First-principles data

Crystal; Space group; Method; Remark; Result; expt.
tetragonal GaBe2Ni4Mn; P4/mmm; DFT (r2SCAN); -; "largest atom-resolved magnetic moment 3.59 Bohr magnetons; J_s 0.00 T; absolute value of the spin polarization at E_F 0.00 %; energy by which FM order is favored over the best competing order -234 meV per magnetic atom"; -
rhombohedral V3Ca4O7; R-3; r2SCAN+U; -; "largest atom-resolved magnetic moment 2.23 Bohr magnetons; J_s 0.00 T; energy by which FM order is favored over the best competing order -112 meV per magnetic atom"; -
CdCr2SeS3; Imm2; DFT (r2SCAN); -; "largest atom-resolved magnetic moment 2.83 Bohr magnetons; J_s 0.50 T; energy by which FM order is favored over the best competing order 8 meV per magnetic atom"; -
GeV2S5; P-1; r2SCAN+rVV10; -; "largest atom-resolved magnetic moment 1.66 Bohr magnetons; J_s 0.00 T; energy by which FM order is favored over the best competing order -18 meV per magnetic atom"; -
WAsO4; Pmm2; r2SCAN+rVV10; -; "largest atom-resolved magnetic moment 0.05 Bohr magnetons; J_s 0.04 T; absolute value of the spin polarization at E_F 28 %"; -
monoclinic Cr3V2Si; P2/m; DFT (r2SCAN); -; "largest atom-resolved magnetic moment 1.62 Bohr magnetons; J_s 0.05 T; absolute value of the spin polarization at E_F 5 %; energy by which FM order is favored over the best competing order -14 meV per magnetic atom"; -
monoclinic MoVS4F; C2/m; r2SCAN+rVV10; the magnetic order is undecided; "largest atom-resolved magnetic moment 1.40 Bohr magnetons; J_s 0.10 T; absolute value of the spin polarization at E_F 19 %; energy by which FM order is favored over the best competing order 0.0 meV per magnetic atom"; -
Cu3BeO4; P42/mmc; PBE0; -; "largest atom-resolved magnetic moment 0.70 Bohr magnetons; J_s 0.00 T; energy by which FM order is favored over the best competing order -10 meV per magnetic atom"; -
LiMnCoGe; F-43m; DFT (r2SCAN); -; "largest atom-resolved magnetic moment 3.48 Bohr magnetons; J_s 0.74 T; absolute value of the spin polarization at E_F 89 %; energy by which FM order is favored over the best competing order 44 meV per magnetic atom"; -
orthorhombic CoMn2O6H; Pmn21; DFT (r2SCAN); -; "largest atom-resolved magnetic moment 2.41 Bohr magnetons; J_s 0.00 T; energy by which FM order is favored over the best competing order -43 meV per magnetic atom"; -
tetragonal Ti4O5; I4/m; r2SCAN+U; -; "largest atom-resolved magnetic moment 0.88 Bohr magnetons; J_s 0.00 T; energy by which FM order is favored over the best competing order -231.4 meV per magnetic atom"; -
orthorhombic WZrNiN4; Imma; DFT (r2SCAN); -; "largest atom-resolved magnetic moment 1.46 Bohr magnetons; J_s 0.00 T; energy by which FM order is favored over the best competing order -33 meV per magnetic atom"; -
YCu3Ru4O12; Im-3; r2SCAN+U; the magnetic order is undecided; "largest atom-resolved magnetic moment 1.03 Bohr magnetons; J_s 0.45 T; absolute value of the spin polarization at E_F 100 %; energy by which FM order is favored over the best competing order -5 meV per magnetic atom"; -
tetragonal V2TiO6; I4/mmm; r2SCAN+U; the magnetic order is undecided; "largest atom-resolved magnetic moment 0.93 Bohr magnetons; J_s 0.29 T; energy by which FM order is favored over the best competing order 1 meV per magnetic atom"; -
cubic V3Mg6Li23N16; I-43m; DFT (r2SCAN); the magnetic order is undecided; "largest atom-resolved magnetic moment 0.48 Bohr magnetons; J_s 0.05 T; absolute value of the spin polarization at E_F 100 %; energy by which FM order is favored over the best competing order 4 meV per magnetic atom"; -
trigonal Al3FeMn2; P-3m1; DFT-PBEsol; -; "largest atom-resolved magnetic moment 2.02 Bohr magnetons; J_s 0.67 T; absolute value of the spin polarization at E_F 65 %; energy by which FM order is favored over the best competing order 16 meV per magnetic atom"; -
trigonal MoCa3O5; P3; DFT (r2SCAN); -; "largest atom-resolved magnetic moment 1.03 Bohr magnetons; J_s 0.00 T; energy by which FM order is favored over the best competing order -10 meV per magnetic atom"; -
orthorhombic ZnCoPF; Pnma; r2SCAN+rVV10; the magnetic order is undecided; "largest atom-resolved magnetic moment 0.89 Bohr magnetons; J_s 0.00 T; absolute value of the spin polarization at E_F 0.00 %; energy by which FM order is favored over the best competing order -1 meV per magnetic atom"; -
Al2Ti3O5; P-1; r2SCAN+U; -; "largest atom-resolved magnetic moment 0.95 Bohr magnetons; J_s 0.00 T; absolute value of the spin polarization at E_F 0.00 %"; -
tetragonal Co3Si5; P-4n2; DFT (r2SCAN); the magnetic order is undecided; "largest atom-resolved magnetic moment 0.26 Bohr magnetons; J_s 0.06 T; absolute value of the spin polarization at E_F 15 %; energy by which FM order is favored over the best competing order 0.0 meV per magnetic atom"; -
magnetite (Fe3O4); -; hybrid DFT (HSE06); -; "largest atom-resolved magnetic moment 3.99 Bohr magnetons; J_s 0.63 T"; ordered moment 3.82 μB (single crystal, for Fe, 298 K, A (tetrahedral) site, 1.2% Ti, room temperature uncertain), saturation magnetisation 0.603 T (magnetite, 298 K)
orthorhombic TiNdTe3; Cmcm; r2SCAN+rVV10; 4f moments left out; "largest atom-resolved magnetic moment 0.85 Bohr magnetons; J_s 0.00 T; energy by which FM order is favored over the best competing order -4 meV per magnetic atom"; -
MnFe3Al8; P4/mmm; DFT (r2SCAN); the magnetic order is undecided; "largest atom-resolved magnetic moment 2.85 Bohr magnetons; J_s 0.18 T; absolute value of the spin polarization at E_F 53 %; energy by which FM order is favored over the best competing order 0.0 meV per magnetic atom"; -
tetragonal V2YLiO6; P42/nmc; DFT (r2SCAN); the magnetic order is undecided; "largest atom-resolved magnetic moment 0.83 Bohr magnetons; J_s 0.23 T; absolute value of the spin polarization at E_F 100 %; energy by which FM order is favored over the best competing order 3.3 meV per magnetic atom"; -
monoclinic VTe2; C2/m; r2SCAN+rVV10; the magnetic order is undecided; "largest atom-resolved magnetic moment 1.55 Bohr magnetons; J_s 0.20 T; absolute value of the spin polarization at E_F 57 %; energy by which FM order is favored over the best competing order 2 meV per magnetic atom"; -
hexagonal IrScBiO6; P-6c2; r2SCAN+rVV10; the magnetic order is undecided; "largest atom-resolved magnetic moment 1.04 Bohr magnetons; J_s 0.00 T"; -
orthorhombic HgAu3V10Nb2; Pmmm; DFT (r2SCAN); -; "largest atom-resolved magnetic moment 1.55 Bohr magnetons; J_s 0.00 T; absolute value of the spin polarization at E_F 0.00 %; energy by which FM order is favored over the best competing order -83 meV per magnetic atom"; -
orthorhombic TiScMgS4; Imma; DFT (r2SCAN); the magnetic order is undecided; "largest atom-resolved magnetic moment 0.79 Bohr magnetons; J_s 0.08 T; absolute value of the spin polarization at E_F 100 %; energy by which FM order is favored over the best competing order 0.0 meV per magnetic atom"; -
V2Cr2Si; R-3m; DFT (r2SCAN); -; "largest atom-resolved magnetic moment 1.83 Bohr magnetons; J_s 0.00 T; absolute value of the spin polarization at E_F 0.00 %; energy by which FM order is favored over the best competing order -67.3 meV per magnetic atom"; -
orthorhombic Ru2RhO6; Pbcn; DFT (r2SCAN); -; "largest atom-resolved magnetic moment 0.94 Bohr magnetons; J_s 0.00 T; absolute value of the spin polarization at E_F 0.00 %; energy by which FM order is favored over the best competing order -59 meV per magnetic atom"; -
orthorhombic VInO3; Ibca; r2SCAN+U; -; "largest atom-resolved magnetic moment 1.56 Bohr magnetons; J_s 0.00 T; energy by which FM order is favored over the best competing order -1 meV per magnetic atom"; -
tetragonal TiLi6Si; P4/mmm; DFT (r2SCAN); -; "largest atom-resolved magnetic moment 0.88 Bohr magnetons; J_s 0.00 T; absolute value of the spin polarization at E_F 0.00 %; energy by which FM order is favored over the best competing order -15 meV per magnetic atom"; -